DFT results

r2SCAN gives tetragonal Bi2FeO6 (#136) a Curie temperature of 173 K, a mean field temperature of 230 K, a Curie Weiss temperature of 230 K and a magnon bandwidth of 42 meV.